First-principles data

TiRh7 in Fm-3m, no. 225, +2% biaxial strain parallel to (110) by SevenNet-l3i5 (machine-learned potential) -> cell volume per atom 14.6 Å3/atom
wurtz-kesterite Ag2FeSiS4, up-up-down-down magnetic structure by HSE -> max. atomic spin moment m_s 3.455 Bohr magnetons
Sc4Ag2AuAl in R-3m, no. 166 by r²SCAN -> density of states N(E) averaged over approximately E_F ± 0.2 eV 0.706 states/eV per atom, G_H 36.64 GPa, VRH Young's modulus 97.21 GPa, C11 154.2 GPa, C12 72.15 GPa, C13 54.07 GPa
ordered Sn2.5Ge0.5N4 in R-3m, no. 166 by r²SCAN -> cell volume per atom 12.7 Å3/atom
LiTiPtGa in F-43m, no. 216 by r²SCAN -> energy at which optical absorption first reaches 10 per micrometre 1.752 eV, 589 nm reflectivity 63.29 %, refractive index n (λ = 589 nm) 6.262, extinction coefficient k at 589 nm 3.937, extinction coefficient k at 193 nm 2.858
C2N2Se in Cmce, no. 64, pressurized to 6 GPa by HSE06+D3(BJ) -> computed lowest direct band-gap energy E_dir 4.107 eV
dhcp Co in P63/mmc, no spin by r²SCAN (remark: doubtful: it includes the strain energy of another functional's geometry) -> E − E(FM start) 490.8 meV per Co atom
AuCu5Sn2 in Pmm2 by r²SCAN -> crystallographic density D_x 10.41 g cm⁻³, mean distance to the closest neighbouring atom 2.637 Å, unit-cell parameter a 4.296 Å, b lattice parameter 5.710 Å, lattice parameter c 4.888 Å, mean bond length between the Au site and its 12 nearest neighbours 2.839 Å
LuNi3Si2 in P6/mmm, no. 191 by MACE-MPA-0 (machine-learned potential) -> G_H 90.06 GPa, VRH Young's modulus 227.7 GPa, C11 261.7 GPa, C12 96.55 GPa, C13 102.2 GPa, C33 330.1 GPa
germanium carbide in R3m, no. 160 by GFN1-xTB (tight binding) -> cell volume per atom 12.4 Å3/atom
Ni2CuAl4 in I4/mmm by r²SCAN -> cell volume per atom 13.3 Å3/atom
Cs2AlGaC4O12 in P-1, no. 2 by RS-DDH -> computed bandgap energy 7.99 eV
mercury tungstate in Cmcm, no. 63 by r²SCAN -> direction-averaged hole mass m_h (harmonic mean) 1.596 m0
CrFe2ZnN in P4/mmm, no. 123 by GAM -> magnetic moment 1.58 μB/atom
Y4CuAg2In in R-3m, on the lattice of La4CuAg2In by vdW-DF-C09 -> density of states N(E) averaged over approximately E_F ± 0.2 eV 0.898 states/eV per atom
pentacopper silicide in P-62m, no. 189 by GGA-PBEsol -> cell volume per atom 11.5 Å3/atom